Within r2SCAN, tetragonal Ca₅Ge₃H (I4/mcm) is found to have a volume per atom of 23.9 Å³/atom.
YCu2Ge (Cmcm) was studied in r2SCAN, where its Y 4d PDOS per atom integrated over occupied states equals 2.3, its band center ε_4d − E_F of occupied Y states equals -2.35 eV, its Cu 3d PDOS per atom integrated over occupied states equals 9.7, its band center ε_3d − E_F of occupied Cu states equals -3.01 eV, its Ge 4s PDOS per atom integrated over occupied states equals 1.4 and its band center ε_4s − E_F of occupied Ge states equals -8.75 eV.
Within r2SCAN, orthorhombic U₃Fe₂Si₇ (Cmmm) is found to have a Si 3p PDOS per atom integrated over occupied states of 2.5 and a band center ε_3p − E_F of occupied Si states of -3.54 eV.
Within r2SCAN, rhombohedral Rh₂PtCu (R3m) is found to have an unscreened Drude plasma frequency ħω_p of 6.76 eV, a smallest principal Drude plasma energy ħω_p of 5.20 eV, a −ε_1/ε_2 at 633 nm of 0.95, a solar energy absorption of an opaque layer of 20 %, a visible light transmittance of a 10 nm film of 15 % and a width of the hyperbolic frequency range of 0.00 eV.
Ta2Nb5 (I4/mmm) was studied in r2SCAN, where its elastic constant C11 equals 257 GPa, its elastic constant C12 equals 147 GPa, its elastic constant C13 equals 144 GPa, its elastic constant C33 equals 261 GPa, its elastic constant C44 equals 15.6 GPa and its elastic constant C66 equals 28.8 GPa.
Within r2SCAN, orthorhombic Ba₃Al₂Ge₂ (Immm) is found to have a L* (CIELAB colour) of 70, a redness (a*) of 2, a CIELAB b* of -4 and a metric chroma C*_ab of 5.
Within r2SCAN, tetragonal Sr₂NiIr₃Ga₄ (P-4m2) (remark: metallic, and in good metals electrons carry most of the heat) is found to have a Pugh ratio (K/G) of 3.18, a v_l of 4.11 km s⁻¹, a transverse wave speed c_T of 1.93 km s⁻¹, an average sound speed v_avg of 2.18 km s⁻¹, a Debye temperature (Θ_D) of 244 K and a lower limit of lattice thermal conductivity of 0.63 W/(m·K).
tetragonal BaSrRuO₄ (I4mm) was studied in r2SCAN, where its Θ_CW equals 370 K.